[DFT (r2SCAN)] Au3InSn3 [R-3]: theoretical band gap = 0.00 eV
[LAK] Sn4ZnNi2 [No. 166]: theoretical band gap = 0.00 eV
[hybrid DFT (HSE06)] Ag5Sc [No. 12], ε_biax = -1% in the (010) plane: theoretical band gap = 0.00 eV
[MS-PBEl] Cd3Zn5Te8 [R3m], at 6 GPa: theoretical band gap = 1.20 eV